r2SCAN+rVV10 predicts that the reaction O-Ta(NtBu)(NEtMe)2* + H2O → O-Ta(NtBu)(NEtMe)(OH)* + HNEtMe (co-reactant's ligand exchange; following O-H* + Ta(NtBu)(NEtMe)3 → O-Ta(NtBu)(NEtMe)2* + HNEtMe; the grafted Ta is bonded to one O of the surface) on hydroxylated α-cristobalite SiO₂(101) (single silanols, 4.9 OH/nm²) (in-plane supercell area of 1.63 nm²) (remark: the reference surface relaxed to a lower form) has a top of the slab's occupied states referenced to vacuum before the step of -5.30 eV, a lowest unoccupied energy level of the starting slab with respect to vacuum of -0.99 eV, a transition-state shift in the cell's outward dipole with respect to the surface before the reaction step of -0.14 e Å and a net charge on the reacting Ta atom from Hirshfeld population analysis of the transition state of 0.90 e.